[PBEsol] InAg5Au4, thin (100)-oriented layer, thickness t ≈ 7 Å (ordered-cell indices), Li substitution at the outermost Ag sites (remark: doubtful): electronic DOS in a window of about ±0.2 eV centered on the Fermi energy = 0.244 states/eV per atom
[r2SCAN] Mo2WTa (Imm2, orthorhombic): electronic DOS in a window of about ±0.2 eV centered on the Fermi energy = 0.406 states/eV per atom, mean magnitude of the group velocity on the Fermi surface = 7.649 10⁵ m/s